Simulation summary

With EAM (force field), we obtain for MoFe2 (P63/mmc, no. 194) a mean atomic volume of 13 A^3/atom.
With DFT-LDA, we obtain for TiZrSr2O6 (Fm-3m, no. 225) a static relative permittivity of 326.
With GGA-PBE, we obtain for scandium tantalate (ScTaO4) (P21, no. 4) (ε_[100] = +1%, uniaxial) (remark: doubtful) a CBM effective mass of 2.75 m_e.
With PBE+U, we obtain for CdNiFe4O8 (R3m) a net magnetic moment μ of 0.9 Bohr magnetons per atom.
With GGA-PBEsol, we obtain for AgYTe2 (P-421m, no. 113) (ε_[110] = -1%, uniaxial) an E_strain of 0.569 meV/atom and a σ (uniaxial, tension positive) of -0.629 GPa.
With GGA-PBEsol, we obtain for Li2MnCoP2 (P-4m2) a mean atomic volume of 13 A^3/atom.
With PBE0, we obtain for TiZr2S3Se3 (P3m1, no. 156) (remark: doubtful: the step to a band edge, which was taken from another method's bands, may not hold here) a theoretical minimum direct energy gap of 1.602 eV.
Calculations on ZrHfCl8 (P2, no. 3) (pressure: 2 GPa) with MACE-MPA-0+D3(BJ) (machine-learned potential) yield a mean atomic volume of 25 A^3/atom.
Calculations on Ni7Pd (Fm-3m) with GGA-PBEsol yield a mean atomic volume of 11 A^3/atom.
Calculations on tin monosulfide (SnS) (P63mc, no. 186) (in the unit cell of PbS) with DFT-LDA yield a density of electronic states g(E) within roughly 0.2 eV on either side of the Fermi level of 0.064 states/eV per atom.
Calculations on In2GaN2As (P3m1, no. 156) with GGA-PBE yield a theoretical bandgap energy of 0.0 eV.
With GGA-PBEsol, we obtain for VNbC2 (P-6m2) (remark: without LO-TO splitting) a highest optical phonon frequency at Γ of 771 cm⁻¹.
With GGA-PBE, we obtain for Al2GaAs3 (P3m1, no. 156) ((0001) in-plane biaxial strain of +2.4%) a theoretical bandgap energy of 0.5 eV.
With SevenNet-0 (machine-learned potential), we obtain for Ge3Si (R-3m, no. 166) a mean atomic volume of 23 A^3/atom.
With PET-MAD-S 1.6+D3(BJ) (machine-learned potential), we obtain for SiPBr (Ima2, no. 46) (remark: doubtful: it relaxed to a cell whose proportions differ from the given one's by over 8%) a mean atomic volume of 28 A^3/atom.
Calculations on AgPd6AuSn4 (C2/m) with GGA-PBE yield a density of electronic states g(E) within roughly 0.4 eV on either side of the Fermi level of 0.332 states/eV per atom.